We ran MACE-MPA-0 (machine-learned potential) on a C_i^0 center in tetragonal CaY8 (I4/mmm) (27-atom cell, Y-rich) and found that its ΔEf is -0.93 eV.